First-principles data

Within r²SCAN+D3(BJ), the (100) surface of TiGeO4 (C2/m) (14.0 Å film) is found to have a VBM depth below vacuum of 6.44 eV.
Within r²SCAN+rVV10, an O dopant on a N site (site 2 of 4) in Mo3WTa2N4 (P4mm) (1 out of 16) is found to have a DOS within ~0.4 eV of EF of 0.306 states/eV per atom.